Simulation summary

Task: estimate the MS-PBEl result for Yb3Ag2HgGe3 (Cm) (remark: doubtful: it includes the strain energy of another functional's geometry).
Answer: energy relative to the Amm2 ordering 2.944 meV per atom

Q: What does DFT-HSE06 give for ordered Cd0.5Hg0.5Se0.25Te0.75 (P1) (remark: doubtful: it includes the strain energy of another functional's geometry)?
A: The energy relative to the Amm2 ordering is 4.024 meV per atom.

Q: What does RPA@r2SCAN give for B2MoV (P-1)?
A: The energy relative to the Amm2 ordering is 13.97 meV per atom.

Q: What does DFT (LDA) give for Mg2ZnAl (P21/m) (P21/m order with 100% unlike pairs) (remark: doubtful: it includes the strain energy of another functional's geometry)?
A: The energy relative to the Amm2 ordering is -2.266 meV per atom.

Task: estimate the vdW-DF2 result for Co2Cu3NiRu (Fmm2) (ordered, space group I4mm, 0% unlike pairs) (remark: doubtful: it includes the strain energy of another functional's geometry).
Answer: energy relative to the Amm2 ordering -31.08 meV per atom

Task: estimate the r2SCAN0 result for ordered Cd0.5Hg0.25Zn0.25Se (Imm2) (remark: doubtful: it includes the strain energy of another functional's geometry).
Answer: energy relative to the Amm2 ordering -1.132 meV per atom

Q: What does DFT-HSE06 give for AgAu2CaIn3Y2 (Cm) (remark: doubtful: it includes the strain energy of another functional's geometry)?
A: The energy relative to the Amm2 ordering is -4.349 meV per atom.